{"formula": "a single Cu adatom on one layer of pseudomorphic W on Ru(0001)", "xc": "GGA-PBEsol", "remark": "not checked against measurements; the added element's arrangement is assumed", "lowest-barrier direction's hop activation energy [eV]": 0.100}
{"formula": "H adatom on Cu(100)", "xc": "r2SCAN+rVV10", "remark": "this method missed its lab check on barriers", "lowest-barrier direction's hop activation energy [eV]": 0.128}
{"formula": "single adsorbed iridium atom on (0001)-oriented titanium strained 3% in biaxial tension", "xc": "GGA-PBEsol", "remark": "not checked against measurements", "lowest-barrier direction's hop activation energy [eV]": 0.343, "activation barrier for atomic exchange between the adatom and the surface layer [eV]": 0.910}
{"formula": "Cu adatom on Rh(110)", "xc": "GGA-PBEsol", "remark": "the same calculation in r2SCAN+rVV10 missed its lab check on barriers", "lowest-barrier direction's hop activation energy [eV]": 0.536, "adatom migration barrier for hopping in the second most favorable direction [eV]": 1.309, "activation barrier for atomic exchange between the adatom and the surface layer [eV]": 1.079}
{"formula": "isolated Ge adatom on the bare TiN(100) surface", "xc": "r2SCAN+rVV10", "remark": "this method missed its lab check on barriers", "lowest-barrier direction's hop activation energy [eV]": 0.879}
{"formula": "isolated Ta atom on bare Si(100) with tilted surface dimers in p(2×2) order", "xc": "r2SCAN+rVV10", "remark": "this method missed its lab check on barriers", "lowest-barrier direction's hop activation energy [eV]": 2.136}
{"formula": "Co/β-Mo₂N(001) (single adatom, clean surface)", "xc": "RPBE", "remark": "the same calculation in r2SCAN+rVV10 missed its lab check on barriers", "lowest-barrier direction's hop activation energy [eV]": 0.794}
{"formula": "a single Ru adatom on two layers of pseudomorphic W on Mo(110)", "xc": "GGA-PBEsol", "remark": "not checked against measurements; the added element's arrangement is assumed", "lowest-barrier direction's hop activation energy [eV]": 0.884}
{"formula": "single Ag atom adsorbed on a two-monolayer pseudomorphic Ag film on W(110)", "xc": "RPBE", "remark": "not checked against measurements; a lower route may have been missed; probably depends on the cell's size; the added element's arrangement is assumed", "lowest-barrier direction's hop activation energy [eV]": 0.122}
{"formula": "single Ru adatom on bare CoSi2(111), ending in a Si-Co-Si trilayer", "xc": "RPBE", "remark": "the same calculation in r2SCAN+rVV10 missed its lab check on barriers; functionals disagree on its spin", "lowest-barrier direction's hop activation energy [eV]": 2.117}
{"formula": "a single Cr adatom on Ir(111)", "xc": "RPBE", "remark": "the same calculation in r2SCAN+rVV10 missed its lab check on barriers", "lowest-barrier direction's hop activation energy [eV]": 0.185}
{"formula": "single adatom of Mo on Co(0001) with one quarter of its top-layer sites taken by Ni", "xc": "RPBE", "remark": "not checked against measurements; functionals disagree on its spin; the added element's arrangement is assumed", "lowest-barrier direction's hop activation energy [eV]": 0.533}
{"formula": "a single Ru adatom on monolayer MoS2", "xc": "rev-vdW-DF2", "remark": "the same calculation in r2SCAN+rVV10 missed its lab check on barriers", "lowest-barrier direction's hop activation energy [eV]": 0.946}
{"formula": "Mo adatom on Mg(0001)", "xc": "RPBE", "remark": "the same calculation in r2SCAN+rVV10 missed its lab check on barriers", "lowest-barrier direction's hop activation energy [eV]": 0.033}
{"formula": "single W adatom on a 1-ML pseudomorphic Ag overlayer on Pt(111)", "xc": "GGA-PBEsol", "remark": "not checked against measurements; the added element's arrangement is assumed", "lowest-barrier direction's hop activation energy [eV]": 0.056}
{"formula": "single adatom of Mo on Ta(110) with one quarter of its top-layer sites taken by Ga", "xc": "RPBE", "remark": "not checked against measurements; the added element's arrangement is assumed", "lowest-barrier direction's hop activation energy [eV]": 1.304, "activation barrier for atomic exchange between the adatom and the surface layer [eV]": 0.996}